With r2SCAN+rVV10, we obtain for monoclinic ZrSrK2Se4 (P2/m) a valence-band separation Ev1 − Ev2 of 0.19 eV.
Calculations on rhombohedral PaSc2NaS6 (R3) with DFT-r2SCAN yield a valence-band separation Ev1 − Ev2 of 0.00 eV.
With DFT-r2SCAN, we obtain for Tb2O2Te (I4/mmm) a valence-band separation Ev1 − Ev2 of 1.35 eV.
With DFT-r2SCAN, we obtain for K2AgNbO4 (I-4) a valence-band separation Ev1 − Ev2 of 0.91 eV.